Simulation summary

- Ti6MoCo5 (Cmmm), (010) surface, 6.3 Å film: DFT (PBEsol) theoretical E_gap 0.00 eV
- NiRuMo, thin (010)-oriented layer, thickness ≈ 8 Å, indices referred to the ordered cell, Cu substituted for the outermost Ni: DFT (PBEsol) theoretical E_gap 0.00 eV